Within DFT (PBE), a (0001)-oriented film of Te (tellurium) (≈14-Å-thick layer) is found to have a WF of 4.62 eV. Within PBE+D3(BJ), a sheet of NbSSe (R3m) (3 layers) (remark: doubtful) is found to have a WF of 5.63 eV. Within DFT (r2SCAN), a (100)-oriented film of TaAsP (thickness ≈ 12 Å, indices referred to the ordered cell, Bi substituted for the outermost As) is found to have a WF of 4.53 eV. Within hybrid DFT (HSE06), a (010) film of Ca2SnGe (about 9 Å thick (on the ordered crystal's own axes), with Ba for the outermost Ca) (remark: doubtful: this k-mesh is coarse for a metal) is found to have a WF of 2.74 eV.